With r2SCAN, we obtain for the (102) surface of YCuOTe (P4/nmm) (ending in CuO over Te, from the bulk band edges) an electron affinity of 2.56 eV.

With HSE06, we obtain for SnS (001) (Cmcm, #63) (SnS-terminated, with SnS beneath, from the bulk band edges) an electron affinity of 3.86 eV. Experiment gives SnS (Pnma) an electron affinity of 3.65 eV (single crystal, 300 K, XPS and IPES).

With r2SCAN, we obtain for Ag2CuAsS4 (101) (I-4, #82) (terminated by a half layer of Ag, with S beneath, from the bulk band edges) an electron affinity of 4.67 eV.

With HSE06, we obtain for the (001) surface of Hf2Pt2InSb (I-42d) (ending in half a plane of Pt over Hf2InSb, from the bulk band edges) an electron affinity of 3.55 eV.

With HSE06, we obtain for CoAs2 (001) (P21/c, #14) (As-terminated, with As and Co beneath, from the bulk band edges) an electron affinity of 4.84 eV.

With r2SCAN, we obtain for BaY2ZnO5 (001) (Pnma, #62) (BaO-terminated, with Y beneath, from the bulk band edges) an electron affinity of 0.20 eV.

With r²SCAN+rVV10, we obtain for the (001) surface of Rb2CuBr2Cl2 (Cmce) (ending in Cl over Rb2CuBr2, from the bulk band edges) an electron affinity of 5.59 eV.

With r2SCAN, we obtain for BaPt2S3 (001) (P41212, #92) (terminated by S (out of BaS3), with 2 Pt beneath, from the bulk band edges) an electron affinity of 4.43 eV.

Calculations on Ba3Co(CN)3 (11-20) (P63/m, #176) (N-terminated, with Ba, CN and Ba beneath, from the bulk band edges) with r2SCAN yield an electron affinity of 1.15 eV.

With HSE06, we obtain for the (100) surface of Ba2BiInSe5 (Cmc21) (ending in half a plane of Ba2BiInSe5 over Ba2BiInSe5, from the bulk band edges) an electron affinity of 3.27 eV.

Calculations on SrPO3F (010) (P21/c, #14) (O-terminated, with O beneath, from the bulk band edges) with r2SCAN yield an electron affinity of 1.39 eV.

With HSE06, we obtain for SrV4O9 (001) (P4/n, #85) (Sr-terminated, with 4 O and 4 V beneath, from the bulk band edges) an electron affinity of 0.72 eV.

Calculations on Y4Zr3O12 (01-2) (P-1, #2) (terminated by 3 O, with O beneath, from the bulk band edges) with HSE06 yield an electron affinity of 1.56 eV.

With r²SCAN+U, we obtain for Ca6MoO8 (001) (I4/mmm, #139) (O-terminated, with Ca4O2 beneath, from the bulk band edges) an electron affinity of 1.53 eV.

With r2SCAN, we obtain for K2HgO2 (101) (I4/mmm, #139) (K-terminated, with O beneath, from the bulk band edges) an electron affinity of 0.94 eV.

Calculations on the (130) surface of BaPbSi2O6 (Cmcm) (ending in 2 O (out of Si2O2) over O, 2 Si (out of Si2O2) and Pb, from the bulk band edges) with HSE06 yield an electron affinity of 1.79 eV.

With HSE06, we obtain for the (102) surface of Cd3BeTe4 (I-42m) (ending in Te over Cd3BeTe2, from the bulk band edges) an electron affinity of 3.65 eV.

Calculations on AgMg2GaTe4 (110) (I-42m, #121) (Te-terminated, with 2 Mg beneath, from the bulk band edges) with r²SCAN+rVV10 yield an electron affinity of 3.91 eV.

Calculations on the (0001) surface of BiSb3Te6 (R3m) (ending in Te over Bi, from the bulk band edges) with r²SCAN+rVV10 yield an electron affinity of 4.48 eV.

With r2SCAN, we obtain for the (010) surface of GeO2 (Pna21) (ending in O over Ge, O and O, from the bulk band edges) an electron affinity of 5.35 eV.

Calculations on cubic perovskite BaTiO3 (211) (terminated by a half layer of O, with BaTiO beneath, from the bulk band edges) with HSE06 yield an electron affinity of 3.58 eV. In the lab, BaTiO3 (P4mm) shows an electron affinity of 3.82 eV.

With HSE06, we obtain for Ag2PdO2 (011) (Immm, #71) (Ag-terminated, with O beneath, from the bulk band edges) an electron affinity of 4.94 eV.

Calculations on metavariscite AlPO4·2H2O (001) (terminated by a half layer of H, with O beneath, from the bulk band edges) with HSE06 yield an electron affinity of 1.43 eV.

Calculations on CuMoO4-III (101) (P-1, #2) (O-terminated, with O beneath, from the bulk band edges) with r2SCAN yield an electron affinity of 6.68 eV.

Calculations on BaAl4Sb2O12 (100) (I4/m, #87) (terminated by 3 O, with Al4Sb2O6 beneath, from the bulk band edges) with HSE06 yield an electron affinity of 3.34 eV.

With HSE06, we obtain for Cs4B9S9 (1-10) (P-1, #2) (S-terminated, with Cs beneath, from the bulk band edges) an electron affinity of 1.39 eV.

With HSE06, we obtain for Sr2ZnGe2O7 (110) (P-421m, #113) (Sr-terminated, with 2 O beneath, from the bulk band edges) an electron affinity of 1.55 eV.

Calculations on the (001) surface of Cu2Ga2SeS3 (C2) (ending in Cu over Se, from the bulk band edges) with HSE06 yield an electron affinity of 3.76 eV.

With HSE06, we obtain for the (100) surface of InAlN2 (Pmc21) (ending in InN over AlN, from the bulk band edges) an electron affinity of 2.95 eV.

With HSE06, we obtain for the (0001) surface of KZnAs (P63/mmc) (ending in half a plane of K over ZnAs, from the bulk band edges) (remark: The ionisation energy lies outside the usual range, so it may be wrong) an electron affinity of 0.00 eV.

With r2SCAN, we obtain for LaTiSbO6 (10-10) (P-31c, #163) (terminated by a half layer of La2O4, with TiSb beneath, from the bulk band edges) an electron affinity of 3.33 eV.

With HSE06, we obtain for KSb2(PO4)(SO4)2 (010) (P-1, #2) (terminated by a half layer of O, with a half layer of O and OS beneath, from the bulk band edges) an electron affinity of 2.82 eV.